DFT results

## hexagonal La₂O₃, V(O), charge +1, spin 1/2, on the O site with 6 La at a mean 2.73 Å, about D3d symmetry, nucleus: La with 6 O at 2.30 to 2.72 Å, with the most spin, mean of 6 alike
DFT-HSE06 results
remark: the isotropic part lacks core polarization
isotropic ¹³⁹La hyperfine coupling a: 124 MHz
axial ¹³⁹La hyperfine coupling b (A∥ = a + 2b): 21.4 MHz